{"formula": "HfZrV4", "sg": "Pmma", "case": "2 + 2 superlattice", "xc": "PET-OMat-S (machine-learned potential)", "volume [Å³/atom]": 16.4}
{"formula": "La2Pt2SiGe", "sg": "Pmm2", "case": "2 + 2 superlattice", "xc": "r2SCAN", "volume [Å³/atom]": 22.6}
{"formula": "CrTaTi2C2", "sg": "P63/mmc, No. 194", "xc": "PBEsol", "net magnetic moment [μB/atom]": 0.36}
{"formula": "HfSTe", "case": "free-standing 2D crystal, double layer, interlayer rotation 180°, S at the Hf top site", "xc": "optB86b-vdW", "remark": "doubtful", "work function [eV]": 4.81}